Simulation summary

When dissociation of adsorbed HCN into CN* and H* on Al-terminated θ-CuAl$_2$(001) is calculated with RPBE//rev-vdW-DF2 (remark: the surface itself rearranges), the transition-state energy relative to the adsorbed reactant is 0.95 eV and the transition-state energy relative to the gas-phase reactant is -0.15 eV.
We ran ωB97M-V//PBE0-D3(BJ) on the gas-phase reaction SiMe(OMe)3 + HF → SiF(OMe)3 + CH4 (remark: not checked against measurements; the barrier from the reactants' complex may be much higher) and found that its enthalpy of activation, ΔH‡, at T = 298 K for a single step, with separated reactants as the zero of enthalpy is 131.4 kJ/mol, its ΔG^‡ at 298 K, 1 bar for one step, referenced to isolated reactants is 179 kJ/mol, its ΔG^‡ at 500 K, 1 bar for one step, referenced to isolated reactants is 212 kJ/mol and its ΔG^‡ at 700 K, 1 bar for one step, referenced to isolated reactants is 243 kJ/mol.
We ran scalar-relativistic r2SCAN on an isolated system of one neutral manganese atom and one neutral mercury atom (lowest potential curve found, separated-atom asymptote set to zero) (remark: not checked against measurements) and found that its E$_{int}$ at R = 0.3 Å is 10971.5 eV, its E$_{int}$ at R = 0.35 Å is 7268.9 eV, its E$_{int}$ at R = 0.4 Å is 4940.9 eV, its E$_{int}$ at R = 0.45 Å is 3478.1 eV, its E$_{int}$ at R = 0.5 Å is 2517.7 eV and its E$_{int}$ at R = 0.6 Å is 1370.7 eV.
We ran HSE06 on Ti in an interstitial position (Ti$_\text{i}$) in monoclinic zirconium(IV) oxide (remark: a lower state may be missing; this method missed its lab check on levels) and found that its emission linewidth at room temperature for electron capture by the +4 charge state is 0.73 eV.
When the gas-phase reaction HfCpCl3 + SiH(OSiH3)3 → Hf(Si(OSiH3)3)CpCl2 + HCl (second reactant: a molecular model of a hydride; surface modeled: silica) is calculated with PW6B95-D3(BJ)//ωB97X-D3(BJ) (remark: not checked against measurements), the ΔH of reaction at 298 K is 185.8 kJ/mol.
We ran transition-state theory on ωB97M(2)//PBE0-D3(BJ) on the gas-phase reaction Bi(NEtMe)3 + H2O → Bi(NEtMe)2(OH) + HNEtMe (remark: not checked against measurements; the barrier from the reactants' complex may be much higher) and found that its decadic logarithm of the rate per molecule (s⁻¹) at T = 200 °C with 100 Pa of the co-reactant is 1.5, its decadic logarithm of the rate per molecule (s⁻¹) at T = 300 °C with 100 Pa of the co-reactant is 1.6 and its decadic logarithm of the rate per molecule (s⁻¹) at T = 400 °C with 100 Pa of the co-reactant is 1.7.
We ran r2SCAN on r2SCAN+rVV10 geometries on a surface O atom (bonded to Si, and to Mo of the adsorbate; 0.9 Å below the adsorbate-free surface's top heavy atom) beside reacted Mo(NMe2)4 (split into C6H18MoN3 (on O) and C2H6N (on Si)) on dried amorphous SiO2, with strained, exposed Si and 1.4 free OH per nm² (coverage 0.69 per nm²) (remark: one small patch, and a learned potential made the glass; the surface is metastable, as it has a lower form; other products may be lower) and found that its Bader atomic charge q(O) in the electronic ground state is -1.48 e and its final-state Bader charge of O, including the core-hole charge is -0.86 e.
When ZrGe2 (Cmcm) (r2SCAN structure, axes c < a < b) is calculated with r2SCAN + Boltzmann transport with a constant mean free path (remark: this method missed its lab check; so anisotropic that a polycrystal's value can lie far from the mean), the low-field Hall coefficient R$_0$ for H ∥ a at T = 295 K is -31.0 ×10⁻¹⁰ m³/C, the initial slope dρ_H/dB of the ordinary Hall resistivity for B ∥ b at 295 K (negative if electron-like) is -6.50 ×10⁻¹⁰ m³/C, the ordinary weak-field Hall coefficient at 295 K with the field along the c axis (negative for electron-like carriers) is -31.3 ×10⁻¹⁰ m³/C and the ordinary Hall effect (OHE) coefficient averaged over orientations at 295 K (weak field, negative for electrons) is -22.9 ×10⁻¹⁰ m³/C.